First-principles data

[HISS] missing O atom near the interface of amorphous Al2O3 with amorphous In3GaZn2O8, 3.9 Å into the amorphous In3GaZn2O8 from interface 1, at a site bonded to 1 Ga + 2 In + 1 Zn (remark: one site in one model; shallow levels aren't counted; the defect moves or rebonds away from this site; a lower structure may be missing): only stable charge state within the gap of amorphous In3GaZn2O8 = 2 e
[HSE06] near-interfacial V_O defect with one F atom added, a-HfO2 on a-In3GaZn2O8, 6.4 Å into the amorphous In3GaZn2O8 from interface 1 (remark: one site in one model; shallow levels aren't counted): only stable charge state within the gap of amorphous In3GaZn2O8 = 1 e